Simulation summary

[evGW0@r²SCAN] Cd6S2SeTe3 (space group Cm), -2% biaxial strain in the (001) plane: computed energy band gap = 1.23 eV
[HSE06] Hf2TaTiCr8 (space group P-4m2): computed energy band gap = 0.00 eV
[r2SCAN] Pb3Se4Te2Zn3 (space group P3m1, no. 156): computed energy band gap = 0.43 eV
[HSE06] BaNiO2 (space group P3121, no. 152): computed energy band gap = 2.56 eV
[HISS] ordered SrNiSn0.5Si1.5 (space group Cm, no. 8), uniaxial strain ∥ [100]: -1.5%: computed energy band gap = 0.00 eV
[CAM-B3LYP] Tl2LiAgBr2Cl2 (space group Pmm2), on the lattice of Cs2LiAgBr2Cl2: computed energy band gap = 5.90 eV
[r2SCAN] Al4MgY (space group F-43m, no. 216), same cell size and shape as CaMgAl4: computed energy band gap = 0.00 eV
[GW (G0W0@PBE)] HNaO (space group R3m, no. 160): computed energy band gap = 6.43 eV